DFT results

HSE06 predicts that Ti on Zr's site in monoclinic ZrO2 (P21/c) (charge -1, spin 1/2, about C1 symmetry, nucleus: Zr with 7 O at 2.08 to 2.27 Å, 3.45 Å from the atom with the most spin) (remark: hardly checked against measurements for such a metal; the isotropic part lacks core polarization) has a ⁹¹Zr anisotropic hyperfine coupling constant b (A∥ = a + 2b) of 0.18 MHz.
r2SCAN on HSE06 geometries gives Ga on Hf's site next to Ga on Hf's site in HfZrO4 (Pc) (polar orthorhombic phase, Hf and Zr in alternate (001) planes, charge -1, spin 1/2, about C1 symmetry, nucleus: Zr with 7 O at 2.03 to 2.29 Å, 2.19 Å from the atom with the most spin) (remark: this charge is never the stable one; the isotropic part lacks core polarization; in a test radical the isotropic part was over 25% off the all-electron value) a ⁹¹Zr anisotropic hyperfine coupling constant b (A∥ = a + 2b) of -0.47 MHz.